DFT results

GaAl2PAs2 (P3m1, no. 156), at 2 GPa by PBEsol -> calculated Eg (direct) 1.475 eV
Na2HgSiSe4 (I-42m) by HISS -> calculated Eg (direct) 2.942 eV, harmonic average of the effective mass of holes over crystal directions 0.859 m₀, GH 12.50 GPa, isotropic Young's modulus in the Voigt–Reuss–Hill (VRH) scheme 32.88 GPa, elastic modulus C11 38.22 GPa, elastic modulus C12 26.79 GPa